DFT results

r²SCAN run on lanthanum bismuth oxide LaBiO4 (C2/c), at 300 K finished: frequency at which the normalised accumulated lattice thermal conductivity reaches 50% = 53 1/cm, frequency at which the normalised accumulated lattice thermal conductivity reaches 90% = 203 1/cm
r²SCAN run on LaPt2Zn2 (I4/mmm) finished: plasma frequency = 5.2 eV, square root of the mean-square Fermi velocity = 0.70 ×10⁶ m/s, electronic density of states N(EF) for both spin directions = 0.41 per eV per atom, λ = 0.49, transport electron-phonon coupling constant = 0.47, λtr-weighted median phonon energy = 7.0 meV
r²SCAN with spin–orbit coupling run on ordered Mg0.125Zn0.875O (Cm) finished: σ/τ at zero doping and T = 900 K = 0.00069 ×10¹⁸ per Ω m s
r²SCAN run on YGaO3 (C2/c) finished: rms displacement of Y along the a axis at 298 K = 0.089 angstrom, rms displacement u_rms of Y along [010] at T = 298 K = 0.074 angstrom, square root of the c-axis mean-square displacement (MSD) of Y at 298 K = 0.067 angstrom, rms displacement of Ga along the a axis at 298 K = 0.067 angstrom, rms displacement u_rms of Ga along [010] at T = 298 K = 0.077 angstrom, square root of the c-axis mean-square displacement (MSD) of Ga at 298 K = 0.070 angstrom